First-principles data

Formula, Symmetry, Case, Method, Remark, Result
CuH2AsO4, Pna21, "uniaxial [010] strain of -1.5%, laterally clamped", PBE, doubtful: the gap is so narrow that the bands may be inverted, hole eff. mass (directional harmonic avg.) 4.141 m_e
ilmenite CdSnO3, R-3, -, RPBE, -, hole eff. mass (directional harmonic avg.) 2.643 m_e
In5AlP6, P-4m2, -, WC, -, hole eff. mass (directional harmonic avg.) 0.171 m_e
PbZnSSe, P-6m2, -, LDA, -, hole eff. mass (directional harmonic avg.) 1.173 m_e
In2AlPAs2, Cm, at 8 GPa, PBE+D3(BJ), -, hole eff. mass (directional harmonic avg.) 0.185 m_e
GeBi3SbTe7, P3m1, at 4 GPa, GLLB-SC, -, hole eff. mass (directional harmonic avg.) 0.031 m_e
Sc4GeO8, C2/m, -, r2SCAN, doubtful, hole eff. mass (directional harmonic avg.) 6.674 m_e
Li5AgO2S, P4/mmm, +0.75% axial strain in the [100] direction, PBEsol, -, hole eff. mass (directional harmonic avg.) 1.129 m_e; strain energy per atom 0.108 meV atom⁻¹; uniaxial stress σ (positive in tension) 0.659 GPa